Calculated properties

Q: What does r²SCAN on HSE06 geometries give for a defect pair of a Mg atom occupying an Al lattice site and a Ga atom occupying an Al lattice site in theta-Al2O3 (charge +1, spin 1, on the Al site with 4 O at a mean 1.77 Å and the Al site with 6 O at a mean 1.93 Å, about C1 symmetry, nucleus: O with 2 Al at 1.83 to 1.97 Å and 1 Mg at 2.10 Å, 3.18 Å from the atom with the most spin) (remark: in a test radical the isotropic part was over 25% off the all-electron value)?
A: The isotropic part of the ¹⁷O hyperfine tensor is -37.4 MHz and the ¹⁷O dipolar hyperfine coupling T (A∥ = a_iso + 2T) is -46.8 MHz.

Q: What does HSE06 give for a defect pair of a Sn atom occupying a Hf lattice site and a Lu atom occupying a Hf lattice site in m-HfO2 (charge 0, spin 1/2, about C1 symmetry, nucleus: O with 3 Hf at 2.04 to 2.13 Å, 2.79 Å from the atom with the most spin)?
A: The isotropic part of the ¹⁷O hyperfine tensor is -3.11 MHz, the ¹⁷O dipolar hyperfine coupling T (A∥ = a_iso + 2T) is -3.66 MHz, the ¹⁷O NQCC is 0.79 MHz, the nuclear quadrupole coupling asymmetry η is 0.72, the ∫(ρ↑ − ρ↓) dV over the atom's Voronoi cell is 0.020 electrons and the local s-channel spin population (PAW-sphere projection) is 0.001 electrons.

Task: estimate the PBEsol on HSE06 geometries result for a defect pair of a Sr atom occupying a Zr lattice site and a N atom occupying an O lattice site in monoclinic ZrO2 (space group #14) (charge +2, spin 1/2, on the O site with 3 Zr at a mean 2.09 Å, about C1 symmetry, nucleus: O with 1 N at 1.34 Å and 3 Zr at 2.29 to 2.61 Å, 1.34 Å from the atom with the most spin).
Answer: isotropic part of the ¹⁷O hyperfine tensor -11.5 MHz, ¹⁷O dipolar hyperfine coupling T (A∥ = a_iso + 2T) -32.7 MHz, ¹⁷O NQCC -10.5 MHz and ∫(ρ↑ − ρ↓) dV over the atom's Voronoi cell 0.186 electrons